Calculated properties

## Sc5AuGa2 [I4/mcm]
DFT (r2SCAN) results
formation energy: -0.6 eV per atom